- PrAgSn (space group P63mc), V_{Ag}^0, Ag-rich chemical potentials: r²SCAN defect formation energy 0.95 eV
- TlTaOBr2Cl2 (space group C2), neutral Br vacancy, Br-rich: r2SCAN+rVV10 defect formation energy 2.61 eV
- SrNb6O16 (space group Amm2), V_{O}^0, oxygen-rich environment, lattice site 4d at (x, y, z) = (0, 0.19, 0.59): r²SCAN (remark: Another defect let the crystal relax to a form that is 4 meV per atom lower, so the crystal is unstable at 0 K, and these numbers are for the undistorted form) defect formation energy 3.60 eV
- β-berlinite (aluminium orthophosphate), V_{O}^0, O-rich chemical potentials: r²SCAN defect formation energy 5.27 eV
- La2HfIn9 (space group P4/mmm), V_{In}^0, In-rich chemical potential, lattice site 1c, frac. coords. [0.5, 0.5, 0]: r²SCAN defect formation energy 0.41 eV
- Fe13Ge3 (space group Pm-3m), V_{Fe}^0, at (0.25, 0.25, 0.25), Wyckoff 8g, in the Fe-rich regime: r²SCAN defect formation energy 0.90 eV
- α-copper(II) niobate, V_{O}^0, Wyckoff position 4e at (0.44, 0.08, 0.84), O-rich limit: r²SCAN defect formation energy 3.67 eV
- Ca2Ga2O5 (space group Ima2), V_{Ca}^0, Ca-rich chemical potentials: r²SCAN defect formation energy 8.70 eV
- CuInTeS (space group Cc), V_{Cu}^0, Cu-rich chemical potentials: r2SCAN+rVV10 defect formation energy 0.41 eV
- Sr3Ni2O6 (space group R-3c), V_{Sr}^0, Sr-rich chemical potentials: r2SCAN+U defect formation energy 8.31 eV
- delta-Pd2Al3, V_{Al}^0, 1a site (0, 0, 0), Al-rich conditions: r²SCAN defect formation energy 2.23 eV
- MgCdS2 (space group R3m), V_{Mg}^0, Mg-rich chemical potentials: r²SCAN defect formation energy 6.27 eV
- Ni4B3 (space group C2/c), V_{B}^0, Wyckoff position 4e at (0, 0.92, 0.25), B-rich limit: r²SCAN defect formation energy 0.71 eV
- CuNbTe2 (space group P21/m), V_{Cu}^0, Cu-rich chemical potentials: r²SCAN defect formation energy 0.01 eV
- Ca4MgAu (space group F-43m), V_{Au}^0, Au-rich chemical potentials: r²SCAN defect formation energy 2.10 eV
- CuAu-ordered GaAlAs2, V_{Ga}^0, Ga-rich chemical potentials: r²SCAN defect formation energy 4.10 eV
- Ba2CaB6O12 (space group R-3), V_{O}^0, 18f position, fractional coordinates 0.04, 0.21, 0.41, oxygen-rich environment: r²SCAN defect formation energy 5.82 eV
- half-Heusler MgNiSb, V_{Ni}^0, Ni-rich chemical potentials: r²SCAN defect formation energy 0.35 eV
- Y2AlGe3 (space group Pnma), neutral Al vacancy, Al-rich: r²SCAN defect formation energy 0.64 eV
- AsPO5 (space group P212121), V_{O}^0, 4a site (0.09, 0.82, 0.04), O-rich conditions: r²SCAN defect formation energy 2.94 eV
- Hf3Co2Si3 (space group Cmcm), neutral Si vacancy, site 8f at 0 0.11 0.04, Si-rich: r²SCAN defect formation energy 3.39 eV
- Sr7Ir4O19 (space group P-1), V_{O}^0, Wyckoff position 2i (0.18, 0.4, 0.11), O-rich limit: r²SCAN defect formation energy 2.03 eV
- dimolybdenum nitride (space group P63/mmc), V_{N}^0, N-rich chemical potentials: r²SCAN defect formation energy 3.10 eV
- Sr6CaZr(BO3)6 (space group R-3), neutral Sr vacancy, Sr-rich: r²SCAN defect formation energy 10.02 eV
- La6MnGe2S14 (space group P3), V_{S}^0, Wyckoff position 1b at (1/3, 2/3, 0.21), in the S-rich limit: r²SCAN defect formation energy 1.87 eV
- Sr2ScGaO5 (space group Ima2), neutral Sr vacancy, Sr-rich: r²SCAN defect formation energy 8.51 eV
- KAlH4P4O14 (space group P-1), neutral K vacancy, K-rich: r2SCAN+rVV10 defect formation energy 6.57 eV
- Ca5Ir (space group Pnma), neutral Ca vacancy, site 8d at 0.19 0.57 0.86, Ca-rich: r²SCAN defect formation energy 1.08 eV
- Sr2CuFeO3S (space group P4/nmm), V_{Cu}^0, Cu-rich chemical potentials: r²SCAN defect formation energy 0.13 eV
- MgMnGe (space group P4/nmm), V_{Mn}^0, Mn-rich chemical potentials: r²SCAN defect formation energy 1.37 eV
- MgZn7Se8 (space group F-43m), V_{Mg}^0, Mg-rich chemical potentials: r²SCAN defect formation energy 4.99 eV
- Nb4N5 (space group I4/m), V_{Nb}^0, Nb-rich chemical potentials: r²SCAN defect formation energy 3.15 eV